Calculated properties

Co4Pt (I4/m) was studied in DFT (r2SCAN), where its volume equals 12 Å³/atom.